First-principles data

r²SCAN+rVV10 predicts that tetragonal Hf3NbPd2 in P4mm, no. 99 has an average DOS within approximately ±0.2 eV of the Fermi level of 0.604 states/eV per atom. r²SCAN+D3(BJ) gives tetragonal In3P2N in I-4m2, no. 119 (remark: doubtful: it includes the strain energy of another functional's geometry) a ΔEf of -0.17 eV atom⁻¹. PET-OMat-S (machine-learned potential) gives MgZn3Se4 in Pm (remark: without LO-TO splitting) a highest-frequency Γ mode without LO–TO splitting of 290 cm⁻¹. HSE06+BSE gives trigonal BeZn5O6 in P31m, no. 157 a n at 589 nm including e–h interaction of 2.079. r²SCAN predicts that tetragonal CdBeSSe in P-4m2, no. 115 (remark: without LO-TO splitting) has a highest-frequency Γ mode without LO–TO splitting of 544 cm⁻¹. SOGGA gives Al3BNP3 in Cm a mean atomic volume of 15.4 A^3/atom. BEEF-vdW predicts that trigonal LaZn2Ge2 in P-3m1, no. 164 has a mean atomic volume of 22.9 A^3/atom. GGA-PBEsol predicts that tetragonal CdZnSi2P4 in I-4, no. 82 has a lowest zone-centre optic mode frequency (negative when imaginary) of 78.98 cm⁻¹, a relative permittivity εr (electronic contribution, averaged over directions) of 11.07, a directionally averaged lattice thermal conductivity κL at 300 K of 15.29 W/m-K, a lattice thermal conductivity perpendicular to the c axis at 300 K of 15.59 W/m-K, a κL,c(300 K) of 14.69 W/m-K and an orientation-averaged phonon thermal conductivity at 300 K for isotopically pure material of 15.85 W/m-K. r²SCAN gives tetragonal MgAg2SiSe4 in I-42m, no. 121 (-1.5% uniaxial strain parallel to [001]) a lowest zone-centre optic mode frequency (negative when imaginary) of 37.94 cm⁻¹. HSE gives tetragonal ScLa2Y in P4/mmm, no. 123 a ΔEf of 0.04 eV atom⁻¹. PET-OMAD-S (machine-learned potential) predicts that tetragonal V5RuGa2 in P-4m2, no. 115 has a lowest zone-centre optic mode frequency (negative when imaginary) of 127.1 cm⁻¹. TM predicts that Au2CuSbSe4 in I-42m (at 1 GPa) has a computed band gap Eg of 0.00 eV.